a-SiOCN (11 at.% H, Si40O40N18C10H14 supercell), reaction Si-C + H2S → Si-SH + H-C of one molecule with one Si-C bond, at one 1.88 Å bond picked as typical, with the attacked Si bonded to 2 O, 1 N and 1 C, and the leaving C to 4 Si at angles of 105°, 111° and 122° to the bond, in the product by r²SCAN+rVV10 (remark: the glass is a bond-switching model) => Bader charge on Si at the site of attack 3.04 e, Bader charge of the leaving carbon -2.13 e, Bader charge of the sulfur from the molecule -0.61 e, Bader charge on the transferred H atom 0.07 e
H12Si108 model of a-Si:H with 10% H, reaction Si-H + NH3 → Si-NH2 + H2 of one molecule with one Si-H bond, at one 1.5 Å bond picked for a low transition state, with the attacked Si bonded to H at 1.50, Si at 2.32, Si at 2.36 and Si at 2.37 Å, and the leaving H to 1 Si, at the transition state by r²SCAN+rVV10 (remark: a learned potential made the glass; the highest of 2 saddles) => Bader charge on Si at the site of attack 0.72 e, Bader charge of the leaving hydrogen -0.52 e, Bader charge of the nitrogen from the molecule -1.41 e, Bader charge on the transferred H atom 0.47 e
Si36F8O68 model of FSG (SiOF) containing 7 atom % F, reaction Si-F + H2S → Si-SH + HF of one molecule with one Si-F bond, at one 1.58 Å bond picked as typical, with the attacked Si bonded to F at 1.58, O at 1.60, O at 1.62 and O at 1.62 Å, and the leaving F to 1 Si, in the product by r²SCAN+rVV10 (remark: the glass is a bond-switching model) => Bader charge on Si at the site of attack 3.14 e, Bader charge of the sulfur from the molecule -0.64 e